Simulation summary

## CoAu2Cu [C2/m], at a pressure of 3 GPa
PBEsol results
unit cell dimension a: 8.635 Å
lattice parameter b: 2.743 Å
c: 4.896 Å
mass density: 15.01 g/cm³
average nearest-neighbour interatomic distance: 2.654 Å

## SbVSe4 [P-6m2], ISPIN = 1
PBE+D3(BJ) results
unit cell dimension a: 3.465 Å
c: 12.64 Å
mass density: 6.175 g/cm³
average nearest-neighbour interatomic distance: 2.645 Å

## AuGaCl4 [C2/m], at 0.5 GPa
PBE+D3(BJ) results
unit cell dimension a: 11.49 Å
lattice parameter b: 3.541 Å
c: 6.892 Å
mass density: 4.974 g/cm³
average nearest-neighbour interatomic distance: 2.437 Å
distance from chlorine to the closest atom in its first coordination shell: 2.348 Å

## Ge3Si2C [Imm2], at 10 GPa
PBEsol results
unit cell dimension a: 3.510 Å
lattice parameter b: 3.603 Å
c: 15.36 Å
mass density: 4.891 g/cm³
average nearest-neighbour interatomic distance: 2.139 Å
distance from silicon to the closest atom in its first coordination shell: 1.973 Å

## Pt2NiAg2Cu7 [Pmm2], +2% (001) biaxial strain
LDA results
unit cell dimension a: 3.720 Å
lattice parameter b: 3.759 Å
c: 10.73 Å
mass density: 12.27 g/cm³
average nearest-neighbour interatomic distance: 2.553 Å
distance from platinum to the closest atom in its first coordination shell: 2.534 Å

## Mn2Fe2Ta2O9 [P-3c1]
PBE+U results
unit cell dimension a: 5.364 Å
c: 14.29 Å

## PbTiO3 [Amm2]
PBE results
unit cell dimension a: 3.907 Å
lattice parameter b: 5.698 Å
c: 5.866 Å
mass density: 7.706 g/cm³
average nearest-neighbour interatomic distance: 1.981 Å
distance from lead to the closest atom in its first coordination shell: 2.425 Å
expt.: PbTiO3 (P4mm): density 7.9 g/cm³ (single crystal)

## CuPt-ordered In0.5Al0.5P, at a pressure of 1 GPa
PBEsol results
unit cell dimension a: 3.992 Å
c: 19.58 Å
mass density: 3.756 g/cm³
average nearest-neighbour interatomic distance: 2.398 Å
distance from indium to the closest atom in its first coordination shell: 2.490 Å
longest In–X distance (X = first-shell neighbor): 2.535 Å